{"compound": "V2CS2", "space_group": "P-3m1", "method": "rVV10", "energy of formation [eV per atom]": -0.81}
{"compound": "Pd3NiSi2Ge2", "space_group": "Pm", "method": "r2SCAN meta-GGA", "energy of formation [eV per atom]": -0.41}
{"compound": "Pb2MgGeSe2S2", "space_group": "C2", "method": "r2SCAN meta-GGA", "energy of formation [eV per atom]": -0.71}
{"compound": "Fe2CoPd3", "space_group": "P4/mmm", "method": "PET-OMat-S (machine-learned potential)", "energy of formation [eV per atom]": -0.02}
{"compound": "Ta5WAs6", "space_group": "Amm2", "method": "GGA-PBEsol", "energy of formation [eV per atom]": -0.43}
{"compound": "Mo2SeTe3", "space_group": "Cm", "method": "rVV10", "energy of formation [eV per atom]": -0.27}
{"compound": "CsRbK2Lu4P4O2", "space_group": "Amm2", "method": "r2SCAN meta-GGA", "energy of formation [eV per atom]": -1.70}
{"compound": "V4GaGe", "space_group": "P4/mmm", "method": "GGA-PBEsol", "energy of formation [eV per atom]": -0.30}